Simulation summary

Ba3PoSe2 (P-3m1) was studied in PET-MAD-S 1.6 (machine-learned potential), where its heat of formation equals -2.2 eV per atom.
Within PBEsol, BiIn6Sb2Se3 (C2/m) is found to have an isotropic aggregate VS of 1.910 km s⁻¹ and a Debye temperature ΘD from the average sound velocity of 213.6 K.
As_{N} (site 2 of 2) in AgAuC4N4 (P2/c) (substitution level 1/16) was studied in r2SCAN+D3(BJ)-ATM, where its ΔE_sub equals 2.2 eV.
Al6As3Ga2N4Sb (Cm) was studied in PBEsol, where its theoretical density equals 4.448 g/cc, its average nearest-neighbor distance equals 2.082 angstrom, its unit-cell parameter a equals 12.49 angstrom, its b-axis lattice constant equals 7.638 angstrom, its c-axis length equals 6.341 angstrom and its ∠(a, c) of the conventional cell equals 119.7 degrees.
AuP4Sn5 (I4/mmm) was studied in r²SCAN, where its bulk modulus B equals 79 GPa.
In the lab, AlN (P63mc) shows an electron affinity of 1.9 eV. A (1 1 0) slab of AlN (P4_2/mnm) (16.8 Å thick film) was studied in AM05, where its E_vac − E_CBM equals 3.1 eV.
Within PBEsol+U, a (0 1 0) slab of O3SnTi (P2_1/m) (5.6 Å thick film) is found to have an E_vac − E_CBM of 2.6 eV.
Within r2SCAN+D3(BJ)-ATM, V_{Si}^0 in C3SiZr4 (P6_3/mmc) (supercell size: 64 atoms) (remark: doubtful) is found to have an electronic DOS in a window of about ±0.4 eV centered on the Fermi energy of 0.230 states/eV per atom.
The (10-10) surface of RuZn2Si (P63/mmc) (6.9 Å film) was studied in r²SCAN, where its WF equals 4.2 eV.
Within r2SCAN+SOC, the (010) surface of Zr2Ti3Si4 (P21/c) (13.5 Å film) (remark: doubtful: it includes the strain energy of another functional's geometry) is found to have a surface energy per unit area of 2.5 J m⁻².
Pb_{Ni} in HfNi2Si2 (I4/mmm) (Pb doping level: 25%) was studied in rVV10, where its electronic DOS in a window of about ±0.4 eV centered on the Fermi energy equals 0.367 states/eV per atom.
Within HSE06, Br_{C} in 211 MAX phase AlCV2 (substitution level 1/8) is found to have an electronic DOS in a window of about ±0.4 eV centered on the Fermi energy of 0.441 states/eV per atom.
Pd_{Cu} in AgCuIn4 (Cccm) (substitution level 1/6) was studied in r2SCAN+rVV10 (remark: doubtful), where its electronic DOS in a window of about ±0.4 eV centered on the Fermi energy equals 0.336 states/eV per atom.
Within MS1, Ru_{Sn} in L12 Pd3Sn (substitution level 1/8) (remark: doubtful: the moment doesn't fit the electron count, so bands are partly filled on this k-mesh) is found to have a cell spin magnetic moment of 5.172 μ_B and a largest local magnetic moment (spin contribution) of 2.474 μ_B.
Experimentally, ZnSe (F-43m) has an ionisation energy of 6.82 eV (vacuum-cleaved surface). The (010) surface of ZnSe (Pmmn) (6.1 Å film) was studied in PBEsol, where its ionization potential equals 5.7 eV.
Ru_{Te} in β-O3Te (substitution level 1/8) was studied in r²SCAN (remark: doubtful: two programs disagree under PBEsol), where its ΔE_sub equals 1.4 eV.
Within r²SCAN, a neutral Mg vacancy in MgGa2Al2 (I4/mmm) (45-atom cell) is found to have an electronic DOS in a window of about ±0.4 eV centered on the Fermi energy of 0.266 states/eV per atom.
Within PBEsol, Ag5BiPd6 (Cmmm) (remark: without LO-TO splitting) is found to have a top zone-centre optical mode of 200 cm⁻¹.
Sb_{S} in 1T-PtS2 (Sb doping level: 2.78%) was studied in r2SCAN+rVV10, where its unit-cell parameter a equals 3.574 angstrom, its c-axis length equals 5.001 angstrom, its avg. dopant–NN distance (3 neighbors) equals 2.615 angstrom and its ΔV_atom/V_atom equals -1.230 %.
Within r²SCAN, a (0 1 0) slab of ordered PbS0.25Se0.75 (C2/m) (6.4 Å thick film) is found to have a surface energy per unit area of 0.5 J m⁻².
Within optB88-vdW, MoPd3Rh5 (Imm2) (remark: doubtful: it includes the strain energy of another functional's geometry) is found to have a mixing enthalpy with respect to I4/mmm MoPd8 and I4/mmm MoRh8 of 46.45 meV atom⁻¹.
I_{Te} (site 1 of 4) in HfSe2Te4Zr2 (P1) (substitution level 1/16) was studied in r2SCAN+D3(BJ), where its electronic DOS in a window of about ±0.4 eV centered on the Fermi energy equals 0.271 states/eV per atom.
A (11-20) slab of ordered Cd0.6Hg0.4Se0.2Te0.8 (R3m) (9.1 Å thick film) was studied in r2SCAN+D3(BJ)-ATM, where its surface energy per unit area equals 0.3 J m⁻².
Within r2SCAN+rVV10, Fe6GaIr (R-3m) is found to have an electronic DOS in a window of about ±0.4 eV centered on the Fermi energy of 0.480 states/eV per atom, a spin polarization around the Fermi energy of -25.90 % and a largest local magnetic moment (spin contribution) of 3.007 μ_B.